Computed values

rev-vdW-DF2//r2SCAN+rVV10 predicts that the etch step (*Si)SiCl3 + HCl(g) → *SiH + SiCl4(g) (HCl breaking the last Si-Si back bond; once the site has reacted with 2 HCl) on Si(100) 2×1 with both atoms of every dimer bearing one Cl (periodic surface cell, 1.18 nm² in area) (remark: not checked against measurements; includes the strain of a crowded layer) has an adsorption energy of the reactant in the initial state, negative when bound of -0.15 eV. HSE06-D3(BJ)//r2SCAN+rVV10 predicts that the etch step (*O)2(*S)SiF + HCl(g) → (*O)(*S)SiClF + *OH (HCl breaking the Si-O back bond; S in place of one of the site's O neighbours) on hydroxylated α-cristobalite SiO2(101) surface with a single-silanol density of 4.9 OH/nm² (periodic surface cell, 1.63 nm² in area) (remark: not checked against measurements) has an adsorption energy of the reactant in the initial state, negative when bound of -0.34 eV, a ΔE from the separated reactants to the product of 0.78 eV and a reaction energy ΔE = E(product) − E(separated reactants), most favorable site found of 0.21 eV. rev-vdW-DF2//r2SCAN+rVV10 predicts that the reaction SiH4(g) → SiH3* + H* (dissociative adsorption; SiH3 goes to the Ge atom and H to the Si atom) at neighbouring atoms of two dimers in one row (bare Si and bare Ge) on 2×1-reconstructed clean Si(001) (slab model with a 2.36 nm² lateral cell) (remark: not checked against measurements) has a ΔE_ads before reaction (negative if bound) of -0.37 eV.